Computed values

Formula & Symmetry & System & Functional & Remark & Isotropic hyperfine parameter A_iso of ¹⁴N [MHz] & ¹⁴N anisotropic hyperfine constant b (A∥ = a + 2b) [MHz] & ¹⁴N nuclear quadrupole coupling constant [MHz] & EFG asymmetry parameter η & Site spin magnetisation (Voronoi-cell integration) [electrons] & N_s↑ − N_s↓ in the atom's PAW sphere [electrons] \\
\hline
beta-Si3N4 & P63/m & Ge on N's site, charge -2, spin 1/2, on the N site with 3 Si at a mean 1.74 Å, about Cs symmetry, nucleus: N with 3 Si at 1.71 to 1.74 Å, 4.5 Å from the atom with the most spin, mean of 2 alike & HSE06 & this charge is never the stable one & 5.50 & 0.31 & -2.09 & 0.24 & 0.008 & 0.002 \\